the neutral complex [Pd(OH)₂(H₂O)₂] in water (square-planar coordination, spin singlet) was studied in ωB97M-V/SMD//B3LYP-D4 with 12 explicit outer waters, where its average summed intrinsic atomic orbital charge of the outer-sphere waters equals 0.00 e.

the C₇H₅O₃ monoanion in an aqueous medium (singlet, protonated at phenolic O; ligand, in any protonation state: salicylate) was studied in ωB97M-V/SMD//B3LYP-D4 with 12 explicit outer waters, where its average summed intrinsic atomic orbital charge of the outer-sphere waters equals -0.29 e.

the water-solvated cation C₄H₈NO₄⁺ (singlet, protonated at amine N and carboxyl O ×2; ligand, in any protonation state: iminodiacetate) was studied in ωB97M-V/SMD//B3LYP-D4 with 12 explicit outer waters, where its average summed intrinsic atomic orbital charge of the outer-sphere waters equals 0.29 e.

Within ωB97M-V/SMD//B3LYP-D4 with 12 explicit outer waters, the neutral complex [RuO(OH)₄] in water (square pyramidal, singlet) (remark: a structure keeps a stray imaginary mode) is found to have an average summed intrinsic atomic orbital charge of the outer-sphere waters of 0.04 e.

C₈H₆O₄ dissolved in water (singlet, protonated at carboxyl O ×2; ligand, in any protonation state: phthalate) was studied in ωB97M-V/SMD//B3LYP-D4 with 12 explicit outer waters, where its average summed intrinsic atomic orbital charge of the outer-sphere waters equals 0.13 e.

[CrO₃(OH)]⁻ in aqueous solution (tetrahedral configuration, multiplicity 1) was studied in ωB97M-V/SMD//B3LYP-D4 with 12 explicit outer waters, where its average summed intrinsic atomic orbital charge of the outer-sphere waters equals -0.14 e.

Within ωB97M-V/SMD//B3LYP-D4 with 12 explicit outer waters, aqueous C3H5O3⁻ (singlet, protonated at alcohol O; ligand, in any protonation state: L-lactate) is found to have an average summed intrinsic atomic orbital charge of the outer-sphere waters of -0.35 e.

aqueous [Pt(OH)(H2O)3]⁺ (square planar, singlet) was studied in ωB97M-V/SMD//B3LYP-D4 with 12 explicit outer waters, where its average summed intrinsic atomic orbital charge of the outer-sphere waters equals 0.36 e.